Computed values

compound; space group; case; functional; remark; result
Ca2Co4Ga5Ge (calcium cobalt gallium germanide); P1, triclinic; far pair; mBEEF; -; density of electronic states g(E) within roughly 0.4 eV on either side of the Fermi level 0.565 states/eV per atom
L12 TaCo3; -; antimony-on-tantalum substitution (SbTa), 1 in 8; optB86b-vdW; -; density of electronic states g(E) within roughly 0.4 eV on either side of the Fermi level 1.112 states/eV per atom
ZrAuGa2 intermetallic; P4/mmm, tetragonal; cadmium-on-gallium substitution (CdGa), 1 in 16; rev-vdW-DF2; -; density of electronic states g(E) within roughly 0.4 eV on either side of the Fermi level 0.397 states/eV per atom
Sr2Zn5Sn3 intermetallic; P4mm, tetragonal; neutral missing tin atom (VSn) (site 2 of 3), 30-atom cell; r2SCAN; -; density of electronic states g(E) within roughly 0.4 eV on either side of the Fermi level 0.310 states/eV per atom
MoAl5 intermetallic; P6_322, hexagonal; sodium-on-aluminum substitution (NaAl) (site 1 of 3), 1 in 40; LDA; -; density of electronic states g(E) within roughly 0.4 eV on either side of the Fermi level 0.240 states/eV per atom
Sc4Co6InGa intermetallic; P-3m1, trigonal; -; PBEsol; doubtful; "density of electronic states g(E) within roughly 0.4 eV on either side of the Fermi level 1.149 states/eV per atom; DOS spin polarization near EF -23.57 %; maximum spin magnetic moment on a single atom 0.358 Bohr magnetons"
RhIn2S4 (rhodium indium sulfide); Imma, orthorhombic; phosphorus-on-sulfur substitution (PS) (next to 3 In and 1 Rh), 1 in 16; HISS+SOC; -; density of electronic states g(E) within roughly 0.4 eV on either side of the Fermi level 0.225 states/eV per atom
Hf3Zr2C2N3; C2/m, monoclinic; -; SCAN+rVV10; -; density of electronic states g(E) within roughly 0.4 eV on either side of the Fermi level 0.215 states/eV per atom